DFT results

With rev-vdW-DF2, we obtain for CFO on W(110) a shortest O–W bond length between adsorbate and surface of 2.10 Å, a shortest C–W bond length between adsorbate and surface of 2.14 Å, an intramolecular O–C bond length of the adsorbed species of 1.40 Å and an intramolecular C–F bond length of the adsorbed species of 1.37 Å.